Computed values

| crystal | system | theory | remark | result |
|---|---|---|---|---|
| an O vacancy near the interface of amorphous HfO2 on amorphous Al2O3 | 0.9 Å into the amorphous HfO2 from interface 1, at a site bonded to 1 Al + 2 Hf | HISS | one site in one model; a metastable level in HSE06; the defect moves or rebonds away from this site; a nearby site is lower; a lower state of another sort isn't counted; not converged with the cell's size; a lower structure may be missing; the same calculation in HSE06 missed its lab check | +2/+1 trap level above the valence band edge of amorphous HfO2 5.64 eV |
| an O vacancy with added NH near the interface of amorphous HfO2 on amorphous SiO2 | 1.2 Å into the amorphous HfO2 from interface 1 | r2SCAN meta-GGA | one site in one model; a metastable level in HSE06; its depth differs with its charge; the same calculation in HSE06 missed its lab check | +1/0 trap level above the valence band edge of amorphous HfO2 0.34 eV |